First-principles data

amorphous In-Ga-Zn oxide (In:Ga:Zn = 2:3:1), O atom (neighbours Ga at 1.86 Å (which has 4 O), In at 2.12 Å (6 O), In at 2.30 Å (6 O), Zn at 2.39 Å (5 O)), defect-free, quenched sample 4, 1 eV broadening, energy scale calibrated to ZnO's measured peak / r2SCAN with a full core hole (remark: not checked against measurements; a learned potential made the glass) / peak cross-section of the O K-edge absorption (1st of 4 peaks) 0.93 Mb / peak cross-section of the O K-edge absorption (2nd of 4 peaks) 0.87 Mb / peak cross-section of the O K-edge absorption (3rd of 4 peaks) 0.95 Mb / peak cross-section of the O K-edge absorption (4th of 4 peaks) 0.35 Mb
amorphous In-Zn oxide (In:Zn = 1:2), O atom (neighbours Zn at 1.97 Å (which has 4 O), Zn at 2.03 Å (4 O), In at 2.11 Å (5 O), In at 2.31 Å (6 O); 2.23 Å from the defect) at an O vacancy (charge +2; the missing O was bonded to 2 In and 2 Zn; nearest metals Zn at 1.7 Å, In at 2.2 Å, In at 2.3 Å, Zn at 2.9 Å and Zn at 3.2 Å), 1 eV broadening, energy scale calibrated to ZnO's measured peak / LAK with a full core hole on r2SCAN geometries (remark: not checked against measurements; a learned potential made the glass) / peak cross-section of the O K-edge absorption (1st of 4 peaks) 1.21 Mb / peak cross-section of the O K-edge absorption (2nd of 4 peaks) 0.58 Mb / peak cross-section of the O K-edge absorption (3rd of 4 peaks) 0.43 Mb / peak cross-section of the O K-edge absorption (4th of 4 peaks) 0.38 Mb
low-density a-InGaZnO4 (ρ = 5.24 g/cm³), O atom (neighbours Zn at 1.81 Å (which has 3 O), Ga at 1.84 Å (4 O), In at 2.07 Å (4 O); 2.31 Å from the defect) at an O vacancy (charge +2; the missing O was bonded to 2 In and 2 Zn; nearest metals In at 2.4 Å, Zn at 2.4 Å, Zn at 2.5 Å, In at 2.7 Å and Ga at 3.4 Å), 1 eV smearing, energy calibration from the experimental ZnO peak position / LAK with a full core hole on r2SCAN geometries (remark: not checked against measurements; a learned potential made the glass) / peak cross-section of the O K-edge absorption (1st of 3 peaks) 0.97 Mb / peak cross-section of the O K-edge absorption (2nd of 3 peaks) 1.11 Mb / peak cross-section of the O K-edge absorption (3rd of 3 peaks) 0.45 Mb
amorphous ternary oxide containing gallium and zinc in a mole ratio of 1 to 5, O atom (neighbours Zn at 1.87 Å (which has 4 O), Zn at 1.91 Å (4 O), Zn at 2.01 Å (4 O), Zn at 2.02 Å (4 O)), no defects, quench #6, broadening = 1 eV, energy calibrated to expt. ZnO peak / r2SCAN with half a core hole (remark: not checked against measurements; a learned potential made the glass) / peak cross-section of the O K-edge absorption (1st of 3 peaks) 1.29 Mb / peak cross-section of the O K-edge absorption (2nd of 3 peaks) 0.64 Mb / peak cross-section of the O K-edge absorption (3rd of 3 peaks) 0.62 Mb
a-In–Ga–Zn–O with cation ratio In:Ga:Zn = 1:3:6, O atom (neighbours Zn at 2.04 Å (which has 5 O), Zn at 2.07 Å (4 O), In at 2.08 Å (5 O), Zn at 2.15 Å (4 O); 2.41 Å from the defect) at an O vacancy (charge +2; the missing O was bonded to 1 In and 3 Zn; nearest metals Zn at 2.2 Å, Zn at 2.2 Å, Zn at 2.3 Å, In at 2.4 Å and Zn at 3.0 Å), 1 eV smearing, energy calibration from the experimental ZnO peak position / LAK with a full core hole on r2SCAN geometries (remark: not checked against measurements; a learned potential made the glass; includes a lasting rearrangement of the glass) / peak cross-section of the O K-edge absorption (1st of 4 peaks) 1.11 Mb / peak cross-section of the O K-edge absorption (2nd of 4 peaks) 0.71 Mb / peak cross-section of the O K-edge absorption (3rd of 4 peaks) 0.58 Mb / peak cross-section of the O K-edge absorption (4th of 4 peaks) 0.44 Mb
a-In–Ga–Zn–O with cation ratio In:Ga:Zn = 2:1:3, O atom (neighbours Zn at 1.93 Å (which has 4 O), Zn at 1.95 Å (4 O), Zn at 2.00 Å (4 O), In at 2.22 Å (5 O)), no defects, quench #5, broadening = 1 eV, energy calibrated to expt. ZnO peak / LAK with a full core hole on r2SCAN geometries (remark: not checked against measurements; a learned potential made the glass) / peak cross-section of the O K-edge absorption (1st of 3 peaks) 0.86 Mb / peak cross-section of the O K-edge absorption (2nd of 3 peaks) 0.88 Mb / peak cross-section of the O K-edge absorption (3rd of 3 peaks) 0.65 Mb
amorphous ternary oxide containing indium and zinc in a mole ratio of 2 to 1, O atom (neighbours Zn at 1.91 Å (which has 4 O), In at 2.08 Å (6 O), In at 2.12 Å (5 O)), no defects, quench #1, broadening = 1 eV, energy calibrated to expt. ZnO peak / r2SCAN with half a core hole (remark: not checked against measurements; a learned potential made the glass) / peak cross-section of the O K-edge absorption (1st of 3 peaks) 0.98 Mb / peak cross-section of the O K-edge absorption (2nd of 3 peaks) 1.08 Mb / peak cross-section of the O K-edge absorption (3rd of 3 peaks) 0.41 Mb
amorphous ternary oxide containing indium and zinc in a mole ratio of 1 to 5, O atom (neighbours Zn at 1.88 Å (which has 4 O), Zn at 1.99 Å (5 O), Zn at 2.03 Å (5 O), Zn at 2.13 Å (5 O)), no defects, quench #4, broadening = 1 eV, energy calibrated to expt. ZnO peak / r2SCAN with half a core hole (remark: not checked against measurements; a learned potential made the glass) / peak cross-section of the O K-edge absorption (1st of 3 peaks) 1.01 Mb / peak cross-section of the O K-edge absorption (2nd of 3 peaks) 0.82 Mb / peak cross-section of the O K-edge absorption (3rd of 3 peaks) 0.83 Mb